Computed values

compound	symmetry	system	theory	result	experiment
Fe2OF4	P2/m, no. 10	-	r2SCAN+U fit to orders	Curie-Weiss temperature by the fit to orders -900 K	-
CrFe3O6	Cmc21, no. 36	transition: Curie	r2SCAN+U fit to orders	Curie-Weiss temperature by the fit to orders -1076 K	-
MnO2	I4/m	transition: Néel	r2SCAN fit to orders	Curie-Weiss temperature by the fit to orders -162 K; magnon bandwidth by the fit to orders 34 meV; magnon speed by the fit to orders 6.3 km/s	MnO2 (phase not stated): Curie-Weiss temperature -480 K
beta-FeNaO2	-	transition: Néel	r2SCAN fit to orders	Curie-Weiss temperature by the fit to orders -1778 K; magnon bandwidth by the fit to orders 171 meV; magnon speed by the fit to orders 52.3 km/s	-